DFT (r2SCAN) run on P21/c ZrO2 co-doped with 12.5% Ga on the cation sublattice and 6.25% F on the anion sublattice, cell and ions relaxed to zero stress, single Zr28Ga4O60F4 SQS cell (remark: not checked against measurements) finished: short lattice constant of the pseudocubic cell = 5.134 Å, middle pseudocubic lattice parameter = 5.153 Å, longest pseudocubic lattice parameter = 5.366 Å
CCSD(T)//PBE0-D3(BJ) run on gas-phase reaction NbCl5(PH3) → NbCl5 + PH3 (remark: not checked against measurements) finished: ΔH_diss(298 K) of the bond = 57.4 kJ/mol
r2SCAN ΔSCF on r2SCAN+rVV10 geometries run on adsorbate-free Rh(111), C atom (in C6H18N3Si; bonded to 3 H and N; C-N 1.45 Å) of reacted SiH(NMe2)3 (split into C6H18N3Si (on Rh) and H (on Rh)), 1.01 nm⁻² coverage (remark: not checked against measurements; other products may be lower) finished: initial-state part of the C 1s shift (relative to C bonded to 3 H and N in gaseous SiH(NMe2)3, after adding the adsorbate-free surface's work function) = 1.27 eV
r2SCAN with HSE06 band edges run on HfZrO4 (hafnium zirconate) (space group P-1), Gd_{Zr}, alloy with an ordered atomic arrangement (remark: this method missed its lab check) finished: maximum stable charge state, q_max = 1 e, lower end of the stable charge-state range = -1 e
r2SCAN+rVV10 run on amorphous Ta2O5 with 4.7 OH/nm², reaction OH* + AcOH → OAc* + H2O (AcOH = acetic acid), 1.27 nm² supercell (remark: not checked against measurements; one patch of a glass that a learned potential made; the slab has a lower form) finished: reaction energy to the adsorbed products, relative to the separated reactants = -1.27 eV, net reaction energy with reactants and products at infinite separation = 0.03 eV, reaction energy from the separated reactants to the separated products, with the surface annealed = -0.31 eV, by-product desorption energy = 1.30 eV
HSE06 on r2SCAN+rVV10 geometries run on unsupported (100) nanosheet comprising 2 cationic layers of m-ZrO2 (P21/c), zero adsorbate coverage (remark: not checked against measurements; the k-mesh can miss a band edge) finished: ionisation energy (mean of both faces) = 8.36 eV, electron affinity χ (two-surface average) = 3.40 eV, calculated Eg (counting any surface states) = 4.96 eV
transition-state theory on ωB97M-V//r2SCAN+rVV10 run on H-covered 4H-SiC(000-1), reaction SiHCl(g) + H* → SiH2Cl* (insertion in a surface bond) at a surface C atom, 0.98 nm² cell (remark: not checked against measurements) finished: log10 of the rate in s⁻¹ per unoccupied site for gas-phase reactant at 1 Torr crossing the barrier at 1100 °C = -1.3, log10 of the rate in s⁻¹ per unoccupied site for gas-phase reactant at 1 Torr crossing the barrier at 1350 °C = -0.7, log10 of the rate in s⁻¹ per unoccupied site for gas-phase reactant at 1 Torr crossing the barrier at 1600 °C = -0.2
transition-state theory on r2SCAN+rVV10 run on carbon-doped oxide (SiCOH) with one CH3 per Si (amorphous Si22C22O33H66 model), reaction Si-O + HBr → Si-Br + H-O of one molecule with one Si-O bond, scission of a representative 1.63 Å bond, with 3 O and 1 C around the attacked silicon and 2 Si subtending 133° at the leaving oxygen (remark: not checked against measurements; the glass is a bond-switching model; rough, as the saddle's unstable mode wasn't resolved; no tunnelling or back reaction) finished: base-10 logarithm of the ZPE-inclusive rate prefactor in s⁻¹ at 900 °C = 11.3
r2SCAN on r2SCAN+rVV10 geometries run on bare Mo(110), F atom (bonded to C; F-C 1.34 Å; one of 3 alike) of intact adsorbed hexafluoroacetylacetone (enol), coverage 0.89 per nm² finished: F Bader charge (ground state) = -0.67 e, Bader atomic charge q(F) in the core-hole final state, hole charge counted = 0.04 e, Bader electrons gained by the adsorbate upon core-hole creation (overestimates the charge transfer) = 0.50, range of initial-state F 1s core-level shifts among like atoms (max − min) = 0.21 eV
RPBE//rev-vdW-DF2 run on reaction N2H4* → 2 NH2* on Ru(0001) precovered with 1.3 (EtCp) per nm², surface cell area 1.59 nm² (remark: the clean surface's cell may differ in width) finished: transition-state destabilization relative to the clean surface, both energies referenced to the gas (positive = less stable) = 0.43 eV
PBE0-D3(BJ)//ωB97X-D3(BJ) run on the gas-phase dissociative ionization e⁻ + MoCl3(OiPr) → MoCl3⁺ + OiPr + 2 e⁻ (remark: not checked against measurements) finished: thermochemical onset at 0 K = 12.31 eV
HSE06 ΔSCF on r2SCAN+rVV10 geometries run on gaseous (diisopropylamino)silane (SiH3(NiPr2)), C atom (bonded to 3 H and C; one of 4 alike), isolated molecule finished: vacuum-referenced C 1s core-level binding energy calibrated against one experimental peak = 290.33 eV, ΔEB(C 1s) relative to C bound to 4 H in CH4(g) = -0.51 eV
LAK on r2SCAN geometries run on amorphous InGaZnO4 generated with a cooling rate of 3 K/ps, O atom (bonded to 2 In, 1 Ga and 1 Zn; 3.03 Å from the defect) at interstitial H (charge -1; as H on metal; nearest metals Zn at 1.5 Å, Ga at 2.5 Å, Ga at 2.7 Å, In at 2.9 Å and Ga at 3.0 Å) (remark: such values missed their lab check; a learned potential made the glass; usually not the lowest form at this charge; includes a lasting rearrangement of the glass) finished: ¹⁷O NMR quadrupolar coupling parameter C_Q = 2.49 MHz
ωB97X-D3(BJ) run on gaseous Si(SiH3)Cl⁻, doublet, anion of: chloro(silyl)silicon finished: zero-point vibrational energy = 0.693 eV, ω_min (harmonic) = 116 1/cm, highest ν_harm = 2121 1/cm
ωB97M-V//ωB97X-D3(BJ) run on gaseous ZnCl2(NH3), name: amminedichlorozinc finished: cation energy change on optimisation from the neutral molecule's geometry = -0.83 eV, energy change of the anion on relaxation from the neutral geometry = -0.36 eV
TASK on r2SCAN geometries run on 3C-SiC:Bi (F-43m, [Bi] = 1.8×10²¹ cm⁻³, 3.7% of C sites), without spin-orbit coupling, periodic arrangement of neutral dopant atoms, undoped bulk r2SCAN cell dimensions (remark: not checked against measurements; the valence band edge is ill-defined) finished: calculated centre of gravity of the impurity band in the band gap above the top of the valence band = 0.65 eV, calculated onset of the in-gap impurity band (VBM set to zero) = 0.21 eV, calculated highest energy of the in-gap dopant band relative to the VB edge = 1.06 eV, electron filling of the in-gap dopant band = 100 %, percentage bismuth character of the dopant-induced band in the gap = 31 %, in-gap IB weight on the NN atoms of Bi = 15 %